DFT results

With LDA, we obtain for ZrW₂MoS₈ in Pmm2, no. 25 (remark: doubtful: it includes the strain energy of another functional's geometry) an energy of formation of -1.08 eV per atom.